Calculated properties

Na$_5$H$_4$F [R-3m], biaxially strained by +1% in the (0001) plane / vdW-DF / theoretical minimum vertical band gap: 4.590 eV
In$_3$BP$_4$ [Amm2] / r2SCAN / theoretical minimum vertical band gap: 0.330 eV
Ta$_3$V$_3$N$_{10}$ [Amm2], biaxially strained by +1% in the (001) plane / HSE06 / theoretical minimum vertical band gap: 1.460 eV
Mg$_6$Zn$_3$HgS$_2$Te$_8$ [Cm] / LDA / theoretical minimum vertical band gap: 0.474 eV